{"compound": "CuCoTi2", "space_group": "P4mm, no. 99", "method": "DFT-PBEsol", "heat of formation [eV per atom]": -0.1}
{"compound": "MgGe2PbO5", "space_group": "P3m1, no. 156", "method": "DFT-r2SCAN", "remark": "doubtful: it includes the strain energy of another functional's geometry", "heat of formation [eV per atom]": -1.1}
{"compound": "CuCaOS", "space_group": "Pmmm, no. 47", "method": "DFT (LDA)", "heat of formation [eV per atom]": -1.4}
{"compound": "ordered CoPdSi1.5Ge0.5", "space_group": "Pm, no. 6", "method": "MS2", "remark": "doubtful: it includes the strain energy of another functional's geometry", "heat of formation [eV per atom]": -0.4}
{"compound": "ordered W0.5Mo0.5SSe", "space_group": "Pm, no. 6", "method": "r2SCAN+D3(BJ)", "heat of formation [eV per atom]": -0.9}
{"compound": "SnAl2SrO6", "space_group": "Imm2, no. 44", "method": "DFT-PBE", "heat of formation [eV per atom]": -2.4}
{"compound": "ordered W0.75Mo0.25O3", "space_group": "Pmm2, no. 25", "method": "DFT-r2SCAN", "heat of formation [eV per atom]": -2.2}
{"compound": "ordered MnSn0.5Si0.5", "space_group": "P-6m2, no. 187", "method": "DFT-PBEsol", "heat of formation [eV per atom]": -0.1}